Calculated properties

Bi3OTe3 (11-22) [P63/m] by r²SCAN+rVV10 → work function φ 4.00 eV
Be2NiCo (210) [Fm-3m], spin-paired calculation by DFT (r2SCAN) → work function φ 4.61 eV
MnSrGe (001) [P4/nmm] by DFT (r2SCAN) → work function φ 2.00 eV
In4Pt2Zr5 (111) [Pbam] by DFT (r2SCAN) → work function φ 3.72 eV
Rh2LaP2 (111) [P4/nmm] by DFT (r2SCAN) → work function φ 3.94 eV
Ru4CaNa2P4 (001) [I4/mmm] by DFT (r2SCAN) → work function φ 1.92 eV
Sn3Ag5Sr2 (010) [Ibam] by DFT (r2SCAN) → work function φ 3.88 eV
TbIrSi [Pnma], (112) surface by DFT (PBEsol) → work function φ 3.64 eV
ZnSnP2 [R-3m], (0001) surface by r²SCAN+rVV10 → work function φ 5.74 eV
SrNi2B2C [I4/mmm], (110) surface, no spin by DFT (r2SCAN) → work function φ 3.33 eV
HfNiCu2 [Pmmn], (012) surface, no spin by DFT (r2SCAN) → work function φ 4.31 eV
SnRh6U (111) [P4/mmm] by DFT (r2SCAN) → work function φ 4.14 eV
Au2Re2TaTi2 (001) [I4/mmm] by DFT (r2SCAN) → work function φ 4.94 eV
SnGa2Ir2 (111) [Pbcn] by DFT (r2SCAN) → work function φ 4.54 eV
PdPt2Si (130) [Cmcm] by DFT (r2SCAN) → work function φ 5.17 eV
Al2Ir2Ca (103) [I4/mmm] by DFT (r2SCAN) → work function φ 3.90 eV
Th2CoGe2 [C2/m], (001) surface by DFT (r2SCAN) → work function φ 2.93 eV
CdAcSbSe (102) [Pmmn] by r²SCAN+rVV10 → work function φ 4.07 eV
Pt8Na (112) [C2/m] by DFT (r2SCAN) → work function φ 4.59 eV
KIrTe3 [P21/m], (10-1) surface by r²SCAN+rVV10 → work function φ 4.27 eV
Al2TaTi (213) [I4/mmm] by DFT (PBEsol) → work function φ 4.13 eV
Ta2ZrC (041) [Cmmm] by DFT (r2SCAN) → work function φ 3.18 eV
Ti7AgGa2 [P4/mmm], (115) surface by DFT (PBEsol) → work function φ 4.33 eV
LiB4N4 (401) [C2/m] by r²SCAN+rVV10 → work function φ 2.66 eV